Computed values

EAM (force field) run on CoPt2Ni9 (space group P4/mmm), +0.8% uniaxial strain along [100] finished: strain energy per atom = 0.267 meV atom⁻¹, uniaxial stress (tension positive) = 0.961 GPa